formula & system & method & remark & isotropic hyperfine coupling a_iso(¹H) [MHz] & ¹H A-tensor principal value (smallest by absolute value) [MHz] & principal ¹H hyperfine coupling constant of intermediate magnitude [MHz] & largest-magnitude principal value of the ¹H hyperfine tensor [MHz] \\
\hline
InGaZnO4 (amorphous) & H atom (neighbours Ga at 1.60 Å (which has 3 O); nearest O at 2.62 and 2.77 Å) at an O vacancy holding one H (charge 0; as H on metal; the missing O was bonded to 1 In, 1 Ga and 1 Zn; nearest metals Ga at 1.8 Å, In at 2.0 Å, Zn at 2.5 Å, Zn at 2.8 Å and Ga at 3.6 Å) & HSE06 on r2SCAN geometries & not checked against measurements; a learned potential made the glass; it may ionize in a larger cell; this form is never the stable one in HSE06 & 97 & 92.0 & 94.0 & 104 \\